Calculated properties

Calculations on a neutral Ru vacancy (8-fold site) in Nb2Ru3Al (space group P4/mmm) (24-atom cell, from the pure elements) with r2SCAN yield a defect formation energy of 1.26 eV.
With HSE06, we obtain for a neutral Zn vacancy (5-fold site) in Ca2Zn3Ga4Sn (space group P-4m2) (30-atom cell, from the pure elements) (remark: doubtful: it includes the strain energy of another functional's geometry) a defect formation energy of 0.92 eV.
With HSE06, we obtain for a neutral calcium-site vacancy (VCa) in rhombohedral CaGeO3 (calcium metagermanate) (space group R-3) (40-atom cell, μ_i = μ_i(pure element)) (remark: doubtful: it includes the strain energy of another functional's geometry) a defect formation energy of 9.70 eV.
With vdW-DF3-opt1, we obtain for neutral antisite lanthanum on the barium sublattice (LaBa) in rhombohedral Ba3MgLa3Se8 (space group R-3m) (30-atom cell, μ_i = μ_i(pure element)) (remark: doubtful: it includes the strain energy of another functional's geometry) a defect formation energy of 0.47 eV.
With r2SCAN+rVV10+SOC, we obtain for a neutral Au vacancy (site 3 of 3) in La2Au4GaSi3 (space group P-4m2) (30-atom cell, from the pure elements) (remark: doubtful: it includes the strain energy of another functional's geometry) a defect formation energy of 2.16 eV.
With rev-vdW-DF2, we obtain for neutral antisite selenium on the sulfur sublattice (SeS) (site 3 of 3) in trigonal ordered HfS0.6SeTe0.4 (space group P3m1) (45-atom cell, μ_i = μ_i(pure element)) (remark: doubtful: it includes the strain energy of another functional's geometry) a defect formation energy of 0.50 eV.
Calculations on a neutral N vacancy (site 6 of 6) in Hf6ZrCN6 (space group R3m) (42-atom cell, from the pure elements) with PBEsol yield a defect formation energy of 3.34 eV.
Calculations on neutral antisite selenium on the sulfur sublattice (SeS) (site 1 of 3) in monoclinic ordered PbS0.75Se0.25 (space group P2/m) (32-atom cell, μ_i = μ_i(pure element)) with HSE06 (remark: doubtful: it includes the strain energy of another functional's geometry) yield a defect formation energy of 0.00 eV.
Calculations on a neutral He interstitial in Ti3Ni4As4 (space group I-42m) (33-atom cell, from the pure elements) with MACE-MPA-0 (machine-learned potential) yield a defect formation energy of 0.66 eV.
With PBEsol, we obtain for neutral antisite nickel on the uranium sublattice (NiU) in orthorhombic UNi2Al3 (space group Cmmm) (36-atom cell, μ_i = μ_i(pure element)) a defect formation energy of 2.37 eV.
With r2SCAN, we obtain for a neutral hydrogen interstitial (H_i) in triclinic ordered Ta0.5Nb0.5C (space group P-1) (32-atom cell, μ_i = μ_i(pure element)) a defect formation energy of 1.88 eV.
With PET-OMAD-S (machine-learned potential), we obtain for a neutral copper-site vacancy (VCu) (next to 5 Cu, 4 Ga and 2 Sc) in monoclinic Sc3Cu6Ga5 (space group C2/m) (28-atom cell, μ_i = μ_i(pure element)) a defect formation energy of 1.07 eV.
Calculations on a neutral gallium-site vacancy (VGa) (site 3 of 6) in rhombohedral Ga6AlP6As (space group R3m) (42-atom cell, μ_i = μ_i(pure element)) with SevenNet-0 (machine-learned potential) yield a defect formation energy of 2.82 eV.
With LAK, we obtain for a neutral nickel-site vacancy (VNi) in rhombohedral Hf2NiAl3 (space group R-3m) (24-atom cell, μ_i = μ_i(pure element)) (remark: doubtful: it includes the strain energy of another functional's geometry) a defect formation energy of 2.73 eV.
Calculations on neutral antisite calcium on the lanthanum sublattice (CaLa) (site 1 of 2) in monoclinic CaLa2Se4 (space group P2/m) (28-atom cell, μ_i = μ_i(pure element)) with HSE06 (remark: doubtful: it includes the strain energy of another functional's geometry) yield a defect formation energy of 2.50 eV.
With LDA, we obtain for a neutral Zn-on-Cu antisite (14-fold site) in Cu3ZnAl2 (space group Imma) (24-atom cell, from the pure elements) (remark: doubtful: it includes the strain energy of another functional's geometry) a defect formation energy of 0.74 eV.